First-principles data

ωB97M-V//ωB97X-D3(BJ) predicts that the gas-phase dissociative ionization e⁻ + Pd(acac)2 → Pd(acac)⁺ + acac + 2 e⁻ (acac: acetylacetonato) (remark: not checked against measurements) has a thermochemical threshold energy at 0 K of 10.97 eV.
B2GP-PLYP-D3(BJ)//ωB97X-D3(BJ) predicts that the H-loss channel forming SiH2(OCH2CF3)⁻ in DEA to gaseous SiH3(OCH2CF3) (remark: not checked against measurements) has a thermochemical threshold energy at 0 K of 2.19 eV.
PBE0-D3(BJ)//ωB97X-D3(BJ) predicts that the gas-phase dissociative ionization e⁻ + Se(SiMe3) → Se⁺ + SiMe3 + 2 e⁻ (remark: not checked against measurements) has a thermochemical threshold energy at 0 K of 13.17 eV.
r2SCAN-D4//ωB97X-D3(BJ) predicts that the gas-phase ion-pair formation e⁻ + MoCp2Me2 → MoCpMe2⁺ + Cp⁻ + e⁻ (remark: not checked against measurements; a ground state's spin is unsure) has a thermochemical threshold energy at 0 K of 7.79 eV.
ωB97M-V//ωB97X-D3(BJ) gives the gas-phase ion-pair formation e⁻ + Ir(SiH3)(CO) → Ir(CO)⁺ + SiH3⁻ + e⁻ (remark: not checked against measurements; unsure, as CCSD(T) disagrees; includes a large, rough spin-orbit shift) a thermochemical threshold energy at 0 K of 9.68 eV.
r2SCAN-D4//ωB97X-D3(BJ) predicts that the gas-phase ion-pair formation e⁻ + B(iPr)Cl2 → BCl2⁻ + iPr⁺ + e⁻ (remark: not checked against measurements) has a thermochemical threshold energy at 0 K of 10.13 eV.
ωB97M-V//ωB97X-D3(BJ) predicts that the gas-phase ion-pair formation e⁻ + Al(nPr)Cl → AlCl⁻ + nPr⁺ (rearranged) + e⁻ (remark: not checked against measurements) has a thermochemical threshold energy at 0 K of 8.22 eV.
r2SCAN-D4//ωB97X-D3(BJ) predicts that the gas-phase ion-pair formation e⁻ + RuHCl → RuH⁺ + Cl⁻ + e⁻ (remark: not checked against measurements; a ground state's spin is unsure) has a thermochemical threshold energy at 0 K of 8.39 eV.
PBE0-D3(BJ)//ωB97X-D3(BJ) predicts that the gas-phase dissociative ionization e⁻ + Rh(thd) → Rh⁺ + thd + 2 e⁻ (thd: 2,2,6,6-tetramethyl-3,5-heptanedionato) (remark: not checked against measurements; a ground state's spin is unsure; an atom's spin-orbit lowering may be too small) has a thermochemical threshold energy at 0 K of 10.82 eV.
PBE0-D3(BJ)//ωB97X-D3(BJ) gives dissociative ionization of gas-phase ZrCl(OH) by electron impact to give Zr(OH)⁺ + Cl + 2e⁻ (remark: not checked against measurements; a ground state's spin is unsure) a thermochemical threshold energy at 0 K of 11.35 eV.
CCSD(T)//ωB97X-D3(BJ) gives the O-loss channel forming WF2⁻ in DEA to gaseous WOF2 (remark: not checked against measurements; a ground state's spin is unsure) a thermochemical threshold energy at 0 K of 6.45 eV.
r2SCAN-D4//ωB97X-D3(BJ) gives the gas-phase dissociative ionization e⁻ + Ta(NEt)Br3 → Ta(NEt)Br2 + Br⁺ + 2 e⁻ (remark: not checked against measurements) a thermochemical threshold energy at 0 K of 16.12 eV.
PBE0-D3(BJ)//ωB97X-D3(BJ) gives the gas-phase electron-impact dissociative ionization Fe(NO) + e⁻ → NO⁺ + Fe + 2e⁻ (remark: not checked against measurements; a ground state's spin is unsure) a thermochemical threshold energy at 0 K of 10.93 eV.
PBE0-D3(BJ)//ωB97X-D3(BJ) predicts that the gas-phase dissociative electron attachment e⁻ + WO(NH2) → WO + NH2⁻ (remark: not checked against measurements; a ground state's spin is unsure) has a thermochemical threshold energy at 0 K of 3.55 eV.
CCSD(T)//ωB97X-D3(BJ) gives the gas-phase dissociative ionization e⁻ + BMe(NEtMe) → B(NEtMe) + CH3⁺ + 2 e⁻ (remark: not checked against measurements) a thermochemical threshold energy at 0 K of 12.62 eV.
ωB97M-V//ωB97X-D3(BJ) gives the gas-phase dissociative electron attachment e⁻ + norbornadiene → C7H7 (SMILES C1=CC2C=C[C]1C2) + H⁻ (parent molecule: bicyclo[2.2.1]hepta-2,5-diene) (remark: not checked against measurements) a thermochemical threshold energy at 0 K of 3.90 eV.
PBE0-D3(BJ)//ωB97X-D3(BJ) predicts that the appearance of H⁺ from gaseous NHBr2 under electron impact (co-products: NBr2 + 2 e⁻) (remark: not checked against measurements) has a thermochemical threshold energy at 0 K of 16.95 eV.
B2GP-PLYP-D3(BJ)//ωB97X-D3(BJ) gives the gas-phase dissociative electron attachment e⁻ + CF3CF=CH2 → CF3CCH2 + F⁻ (parent molecule: 2,3,3,3-tetrafluoropropene) (remark: not checked against measurements) a thermochemical threshold energy at 0 K of 1.86 eV.
ωB97M-V//ωB97X-D3(BJ) predicts that the gas-phase dissociative ionization e⁻ + SnCl3(SMe) → SnCl2(SMe)⁺ + Cl + 2 e⁻ (remark: not checked against measurements) has a thermochemical threshold energy at 0 K of 11.45 eV.
B2GP-PLYP-D3(BJ)//ωB97X-D3(BJ) gives the formation of the MoF3⁺/NH2⁻ ion pair in electron collisions with free MoF3(NH2) molecules (remark: not checked against measurements) a thermochemical threshold energy at 0 K of 11.77 eV.
B2GP-PLYP-D3(BJ)//ωB97X-D3(BJ) gives the gas-phase reaction e + In(OAc)2 → In(OAc) + OAc⁺ + 2e with rearrangement of the cation (remark: not checked against measurements) a thermochemical threshold energy at 0 K of 9.65 eV.
B2GP-PLYP-D3(BJ)//ωB97X-D3(BJ) predicts that the I-loss channel forming SrI⁻ in DEA to gaseous SrI2 (remark: not checked against measurements) has a thermochemical threshold energy at 0 K of 2.34 eV.
r2SCAN-D4//ωB97X-D3(BJ) predicts that e + Ca(OH)2 → OH + Ca(OH)+ + 2e (dissociative ionization, gas phase) (remark: not checked against measurements) has a thermochemical threshold energy at 0 K of 9.90 eV.
B2GP-PLYP-D3(BJ)//ωB97X-D3(BJ) predicts that the gas-phase dissociative ionization e⁻ + AlH3(OMe2) → AlH3 + Me2O⁺ + 2 e⁻ (remark: not checked against measurements) has a thermochemical threshold energy at 0 K of 10.79 eV.